Calculated properties

According to ωB97M-V//ωB97X-D3(BJ), the gas-phase dissociative ionization e⁻ + InF3(NHMe2) → InF2(NHMe2) + F⁺ + 2 e⁻ (remark: not checked against measurements) has a thermodynamic energy threshold E_thr at 0 K of 22.27 eV.